| Compound | System | Functional | Remark | Result |
|---|---|---|---|---|
| AlN(10-10) with all outermost Al and N atoms singly capped by F and H respectively | etch step *Al + *NH2 + HCl(g) → *Al-Cl + NH3(g) (HCl turning NH2 into NH3; once the site has reacted with 1 HCl), 0.93 nm² surface cell | r2SCAN+rVV10 | not checked against measurements; includes the relief of any strain from the step before | reaction energy (from the separated reactants to the separated products) -0.61 eV; reaction energy (from the separated reactants to the adsorbed products, before desorption) -0.53 eV |
| CHCHCCHCHCHCC* dissociation into CHCCHCHCHCC* and CH* on Rh(100) | - | r2SCAN+rVV10//rev-vdW-DF2 | not checked against measurements | reaction energy (each species adsorbed separately) -0.61 eV |
| the reaction CH3CH(CH3)CH3* → CH3C(CH3)CH3* + H* on Al-terminated NiAl(100) | - | optB88-vdW//rev-vdW-DF2 | not checked against measurements | reaction energy (each species adsorbed separately) -0.48 eV |
| adsorbate-free bixbyite Y2O3(111) | etch step Br2(g) → Br (on 1 O) + Br (on 3 Y) (Br2 breaking its Br-Br bond), 1.94 nm² surface cell | r2SCAN+rVV10 | not checked against measurements | reaction energy (from the separated reactants to the product) -2.11 eV |
| otherwise clean InAs(111)B-2×2 | reaction C2H5* → H* + C2H4(g) (β-hydride elimination; the group's β H atom goes to a surface As atom that is bonded to its site) at two atoms of one trimer (As-C2H5 and bare As), 1.92 nm² surface cell | rev-vdW-DF2//r2SCAN+rVV10 | not checked against measurements; other bonds change too; the surface rearranged as it relaxed | reaction energy (to the separated products) 1.12 eV; reaction energy (to the adsorbed products, before desorption) 0.93 eV; desorption energy of the gaseous product 0.19 eV |
| SiCl4* scission to SiCl3* + Cl* over Ni-terminated δ-phase Ni2Si (100) (lattice axes b < a < c) carrying 3.8 preadsorbed SiCl per nm² | surface cell area 1.05 nm² | RPBE//rev-vdW-DF2 | not checked against measurements | reaction energy (each species adsorbed separately) -0.80 eV |
| amorphous Nb2O5 | reaction Nb-O + H2S → Nb-SH + H-O of one molecule with one Nb-O bond, at one 3.39 Å bond picked for a low transition state, with the attacked Nb bonded to 5 O, and the leaving O to 2 Nb at angles of 113° and 134° to the bond | PBE0-D3(BJ) on r2SCAN+rVV10 geometries | the same calculation in r2SCAN+rVV10 missed its lab check on reaction energies; a learned potential made the glass; other bonds change too; the search is unsure in glasses with a metal; the attacked bond doesn't fully break; counted from a lower form of the glass | reaction energy (from the free gas and the empty glass, negative if favourable) -0.62 eV |
| the reaction CHCHCC* → CCHCC* + H* on Al/Ru-terminated RuAl(110) | - | RPBE//rev-vdW-DF2 | not checked against measurements | reaction energy (each species adsorbed separately) 0.14 eV |
| HCO(a) → CH(a) + O(a) on HfN(100)-Hf/N | - | r2SCAN+rVV10//rev-vdW-DF2 | not checked against measurements | reaction energy (each species adsorbed separately) -0.22 eV |
| the reaction CH3CH(CH3)NH2* → CH3CH(CH3)NH* + H* on Al/Cu-terminated θ-CuAl2(101) | - | r2SCAN+rVV10//rev-vdW-DF2 | not checked against measurements | reaction energy (each species adsorbed separately) -0.41 eV |
| surface step Al(CH3)3(ads) → Al(CH3)2(ads) + CH3(ads) on Al/Sc-terminated Al3Sc(111) with a preadsorbed I coverage of 5.2 nm⁻² | surface cell area 1.16 nm² | r2SCAN+rVV10//rev-vdW-DF2 | this method puts whole depositions too far uphill; the layer rearranges into a higher form than its reference, and a lower one may exist | reaction energy (each species adsorbed separately) -0.28 eV |
| otherwise H-covered Ge(001)-2×1 | reaction AsH2* + H* → AsH* + H2(g) (elimination from an adsorbed fragment; the group's H leaves with the other site's H) at the two atoms of one dimer (Ge-AsH2 and Ge-H), 2.56 nm² cell | rev-vdW-DF2//r2SCAN+rVV10 | not checked against measurements; the path's product lies well above the lowest | reaction energy (to the separated products) 1.56 eV; reaction energy (to the adsorbed products, before desorption) 1.51 eV; desorption energy of the gaseous product 0.05 eV |
| bare α-Al2O3(0001) | reaction WCl5 → WCl4* + Cl* (dissociative adsorption), 1.37 nm² supercell | HSE06-D3(BJ)//r2SCAN+rVV10 | not checked against measurements | reaction energy (from the separated reactants to the product) -3.49 eV; reaction energy (from the separated reactants to the product, at the best site found) -3.98 eV |
| amorphous MgAl2O4 | reaction Al-O + HF → Al-F + H-O of one molecule with one Al-O bond, at one 1.77 Å bond picked as typical, with the attacked Al bonded to 4 O, and the leaving O to 1 Al and 3 Mg at angles of 104°, 115° and 128° to the bond | rev-vdW-DF2 on r2SCAN+rVV10 geometries | the same calculation in r2SCAN+rVV10 missed its lab check on reaction energies; a learned potential made the glass; other bonds change too; the search is unsure in glasses with a metal; the molecule falls apart with no barrier; the attacked bond doesn't fully break | reaction energy (from the free gas and the empty glass, negative if favourable) -0.31 eV |
| otherwise H-covered InN(0001)-2×2 with N adatoms | reaction SiH3* + H* → SiH4(g) (recombinative desorption) at an adatom and the nearest rest atom (N-SiH3 and In-H), 1.30 nm² cell | RPBE//r2SCAN+rVV10 | not checked against measurements; a structure isn't fully relaxed; the reference surface relaxed to a lower form | reaction energy (to the separated products) 2.39 eV; desorption energy of the gaseous product -0.06 eV |
| reaction acac* → CH3C(CH)O* + CH3CO* on Ir(100) | acac: acetylacetonate | r2SCAN+rVV10//rev-vdW-DF2 | not checked against measurements | reaction energy (each species adsorbed separately) -0.91 eV |